At the GGA-PBEsol level, Ba3Bi5 (No. 43) shows a total magnetic moment per atom of 0.00 μ_B/atom. According to r2SCAN+rVV10, the (20-1) surface of Co2Ta4Se13 (C2/m) (no spin) has a surface energy σ of 0.18 J/m2. At the r2SCAN+U level, MgFe2O(PO4)2 (No. 62) shows a site magnetic moment (max.) of 4.00 Bohr magnetons, a magnetization of 0.00 T and a FM stabilisation energy against the most favourable competing order of -87 meV per magnetic atom. According to r2SCAN+rVV10, K2CaBr4 (Pbam) has a modulus of rigidity (G) of 9 GPa and a Young's modulus of 24 GPa. According to r²SCAN, the (102) surface of CeCo2Si2 (I4/mmm) has a surface energy σ of 1.79 J/m2. At the HSE level, Cs2O2 (cesium peroxide) (No. 71) shows a calculated minimum direct energy gap of 3.28 eV and a calculated SOC-corrected band gap of 3.22 eV. At the r2SCAN+rVV10, at 300 K with vibrations level, InSnO2 (No. 166) shows a phonon-corrected volume V at 300 K from the r2SCAN meta-GGA of 15.80 Å^3/atom. At the HSE level, chalcopyrite copper gallium sulfide shows a calculated minimum direct energy gap of 2.14 eV and a calculated SOC-corrected band gap of 2.14 eV. Measurements on it find a band gap of 2.4 eV (chalcopyrite, direct) and a band gap of 2.43 eV (chalcopyrite, direct). At the r²SCAN level, Hf2MoAl (P4/mmm) shows a modulus of rigidity (G) of 66 GPa and a Young's modulus of 170 GPa. At the r²SCAN level, HoIrGe (No. 62) (remark: 4f moments left out) shows a total magnetic moment per atom of 0.00 μ_B/atom. According to RPBE, the (11-20) facet of ordered Mg0.2Zn0.8Se (No. 156) has a RPBE ΔE_ads(*H) of 1.87 eV. At the r2SCAN+U level, LiSr7W16O48 (No. 1) shows a formation energy from the elements of -2.42 eV per atom. At the r²SCAN level, Pt2Zn3Sn2 (No. 194) shows a volume per atom of 18.2 Å^3/atom. At the r²SCAN level, the (001) facet of TiGa2 (No. 141) shows a surface energy σ of 1.36 J/m2. At the r2SCAN+rVV10 level, Zr6ON2 (No. 162) shows an area-averaged γ of the equilibrium crystal shape (ECS) of 2.06 J/m2, a surface area fraction of the dominant form on the equilibrium crystal shape of 38 %, a flatness of the equilibrium crystal shape of 1, an elongation of the Wulff shape of 1.07, a sphericity (Wulff construction) of 0.95 and a formation energy of a 5-nanometer particle of -1.351 eV per atom. According to DD-RSH-CAM with spin-orbit coupling, Sr4CaO5 (I4/m) has a calculated DD-RSH-CAM minimum direct gap minus fundamental gap of 0.09 eV. According to HSE, Sc2TeSe2 (No. 71) has a calculated VBM–CBM gap of 1.33 eV. At the HSE level, Pb3P4O13 (No. 2) shows a formation energy from the elements of -2.06 eV per atom. At the r²SCAN level, ThNi2Sn2 (P4/nmm) shows a total magnetic moment per atom of 0.00 μ_B/atom. According to GGA-PBEsol, YTi7Nb8C16 (No. 2) has a volume per atom of 10.8 Å^3/atom. According to r²SCAN, the (110) facet of L12 TaRh3 has a surface energy σ of 2.89 J/m2. According to r²SCAN, GdGaF6 (No. 148) (remark: the magnetic order is undecided) has a total magnetic moment per atom of 0.88 μ_B/atom. According to r²SCAN, Ca7MgNb8F48 (P-1) (remark: the magnetic order is undecided) has a total magnetic moment per atom of 0.12 μ_B/atom. According to r²SCAN, Sm3ScO6 (No. 148) has a volume per atom of 15.1 Å^3/atom.